Calculated properties

We ran r2SCAN meta-GGA on Ti2SeS (space group P-6m2) and found that its volume is 16.0 Å3/atom.